Computed values

Compound & Space group & Functional & Remark & Enthalpy of formation [eV atom⁻¹] \\
\hline
TeAsI & P63mc & r2SCAN & doubtful: it includes the strain energy of another functional's geometry & -0.2 \\
LaAuOS & No. 129 & PBEsol & - & -1.9 \\
TiW2RuN2 & Imm2 & HSE06 & - & -0.4 \\
YGa$_2$Ge$_2$ & No. 164 & PBEsol & - & -0.4 \\
Cu$_2$In$_4$SbAsTe$_4$ & No. 21 & r2SCAN+SOC & - & -0.3 \\
Fr$_2$CuAgTiSe$_4$ & No. 21 & PBEsol & - & -0.9 \\
ScIn$_2$S$_4$ & No. 74 & r2SCAN & - & -1.2 \\
TlGaO$_2$Cl$_2$ & No. 15 & MACE-MPA-0+D3(BJ) (machine-learned potential) & - & -1.3 \\